Calculated properties

r2SCAN meta-GGA gives a substitutional Ga impurity at the Si site paired with a substitutional Ga impurity at the Si site in 4H-SiC (global-minimum configuration found for each charge state) (remark: not checked against measurements) a P_min (q = -1, EF at VBM), lowest principal value of the elastic dipole tensor Pij (P > 0 for expansion) of 3.7 eV, a median eigenvalue of Pij for q = -1 and EF = Ev (positive = lattice expansion) of 14.1 eV and an elastic dipole tensor, max. principal value (q = -1, EF at VBM, > 0 for expansion) of 18.2 eV.